First-principles data

Within r²SCAN, half-Heusler VNiSb (at 2.5 GPa) (remark: doubtful: the result may have an error that comes from the set-up or the analysis) is found to have a lowest optical phonon at the zone centre (negative if imaginary) of -148.5 cm⁻¹.
Ta₂Nb₂S₇Se [P3m1] was studied in r²SCAN+rVV10, where its lowest optical phonon at the zone centre (negative if imaginary) equals 19.25 cm⁻¹.
Within GGA-PBEsol, CaSO4 [I41/amd] is found to have a lowest optical phonon at the zone centre (negative if imaginary) of 86.08 cm⁻¹, a mean lattice thermal conductivity at 300 K of 6.701 W/(m K), a lattice thermal conductivity across the c axis at 300 K of 5.249 W/(m K), a lattice thermal conductivity along the c axis at 300 K of 9.604 W/(m K) and a mean lattice thermal conductivity at 300 K with a single isotope of each element of 6.768 W/(m K). Measurements on CaSO4 (anhydrite, Cmcm) find a thermal conductivity of 4.8 W/(m K) (approximate value for the rock-forming mineral), a thermal conductivity of 5.1 W/(m K) (298 K, average of literature measurements, mostly 20-35 C) and a thermal conductivity of 4.76 W/(m K) (polycrystal, 298 K, mineral aggregate, average over orientations).
W₃Ta₈Mo [Immm] (at 8 GPa) was studied in r²SCAN, where its lowest optical phonon at the zone centre (negative if imaginary) equals 106.8 cm⁻¹.
Mo₄GeSi₇ [Pmm2] was studied in SevenNet-l3i5 (machine-learned potential), where its lowest optical phonon at the zone centre (negative if imaginary) equals 134.6 cm⁻¹.
PtAlPb [F4̄3m] was studied in PET-OMAD-S (machine-learned potential), where its lowest optical phonon at the zone centre (negative if imaginary) equals 134.0 cm⁻¹.
Within PET-OMAD-S (machine-learned potential), WGe₂ (tungsten digermanide) [I4/mmm] (+1.5% uniaxial strain along [100]) is found to have a lowest optical phonon at the zone centre (negative if imaginary) of 161.7 cm⁻¹.
Within PET-OMAD-S (machine-learned potential), In₄SSe [C2/m] (-1% biaxial strain in the (001) plane) is found to have a lowest optical phonon at the zone centre (negative if imaginary) of 30.81 cm⁻¹.
Mg2Cd4TeSSe4 [C2/m] (-1.5% biaxial strain in the (001) plane) was studied in r²SCAN, where its lowest optical phonon at the zone centre (negative if imaginary) equals 24.78 cm⁻¹.
Pt₅Au [P4/mmm] (-1.2% biaxial strain in the (001) plane) was studied in BEEF-vdW, where its lowest optical phonon at the zone centre (negative if imaginary) equals 38.70 cm⁻¹.
Ir₇Rh [Fm3̄m] was studied in PET-OMat-S (machine-learned potential), where its lowest optical phonon at the zone centre (negative if imaginary) equals 102.8 cm⁻¹.
Within r²SCAN+D4, Rb₂Ca₂SbBi [P4mm] (-3% uniaxial strain along [100]) is found to have a lowest optical phonon at the zone centre (negative if imaginary) of 47.85 cm⁻¹, a mean electronic relative permittivity of 5.715 and a long-wavelength refractive index (mean over directions) of 2.391.
Within r²SCAN, SrCaCu₂Ga₂ [P3̄m1] is found to have a lowest optical phonon at the zone centre (negative if imaginary) of 79.45 cm⁻¹.
FeGa2Te4 [P-42m] (-3.6% uniaxial strain along [001]) was studied in GGA-PBEsol (remark: not the ground state), where its lowest optical phonon at the zone centre (negative if imaginary) equals 51.06 cm⁻¹.
Within HSE06+D3, GaBrI2 [P-1] (at 8 GPa) is found to have a lowest optical phonon at the zone centre (negative if imaginary) of 44.73 cm⁻¹.
SrRhGa [P4/nmm] (+0.75% biaxial strain in the (001) plane) was studied in HISS, where its lowest optical phonon at the zone centre (negative if imaginary) equals 92.87 cm⁻¹.
RbKPdBr4 [Pmmm] (at 3 GPa) was studied in r²SCAN, where its lowest optical phonon at the zone centre (negative if imaginary) equals 71.95 cm⁻¹.
Within r²SCAN, BaMnGe [P4/nmm] (remark: doubtful: it relaxed to a cell whose proportions differ from the given one's by over 8%) is found to have a lowest optical phonon at the zone centre (negative if imaginary) of 61.50 cm⁻¹.
BaCu₄As₂ [Cmmm] (+2.4% biaxial strain in the (100) plane, other dimensions held) was studied in PET-OMAD-S (machine-learned potential), where its lowest optical phonon at the zone centre (negative if imaginary) equals 12.98 cm⁻¹.
Al₄BAs₃Sb₂ [R3m] was studied in PET-OMat-S (machine-learned potential), where its lowest optical phonon at the zone centre (negative if imaginary) equals 37.61 cm⁻¹.
Within GGA-PBEsol, Cs₂RbWF₆ [Fm3̄m] is found to have a lowest optical phonon at the zone centre (negative if imaginary) of -99.20 cm⁻¹.
Within HSE06, Ba₂Cu₃AgO₄ [C2/m] (at 1.5 GPa) is found to have a lowest optical phonon at the zone centre (negative if imaginary) of 40.17 cm⁻¹.
Within r²SCAN, B₄PAsSb₂ [Pmm2] is found to have a lowest optical phonon at the zone centre (negative if imaginary) of 113.5 cm⁻¹, a mean lattice thermal conductivity at 300 K of 147.8 W/(m K) and a mean lattice thermal conductivity at 300 K with a single isotope of each element of 181.4 W/(m K).
Within HSE06+D3(BJ), AuSbS2 [Pnma] is found to have a lowest optical phonon at the zone centre (negative if imaginary) of -29.90 cm⁻¹.
Au₂Cu₃ [I4/mmm] (at 3 GPa) was studied in LDA, where its lowest optical phonon at the zone centre (negative if imaginary) equals 97.60 cm⁻¹.
WNbMo4 [P-3m1] was studied in HSE06, where its lowest optical phonon at the zone centre (negative if imaginary) equals 172.6 cm⁻¹.
FeSi₂ (iron disilicide) [P4/mmm] (-1% uniaxial strain along [001]) was studied in vdW-DF3-opt1, where its lowest optical phonon at the zone centre (negative if imaginary) equals 225.0 cm⁻¹.
Ga₅N₃As₂ [R3m] was studied in GGA-PBEsol, where its lowest optical phonon at the zone centre (negative if imaginary) equals 43.44 cm⁻¹.
Within GGA-PBEsol, LaCu₂InO₄ [P3̄m1] (-1.5% biaxial strain in the (0001) plane) is found to have a lowest optical phonon at the zone centre (negative if imaginary) of 30.16 cm⁻¹.
La6MnZnN2 [I4/mmm] (-1.2% biaxial strain in the (110) plane) was studied in MACE-MPA-0 (machine-learned potential), where its lowest optical phonon at the zone centre (negative if imaginary) equals 40.73 cm⁻¹.
Cu2CdHfSe2Te2 [Fmm2] (+1% biaxial strain in the (001) plane) was studied in GGA-PBEsol, where its lowest optical phonon at the zone centre (negative if imaginary) equals 35.25 cm⁻¹.
Within PET-OMat-S (machine-learned potential), Y8Si5C [I-4] (+1.2% biaxial strain in the (001) plane) is found to have a lowest optical phonon at the zone centre (negative if imaginary) of 11.00 cm⁻¹.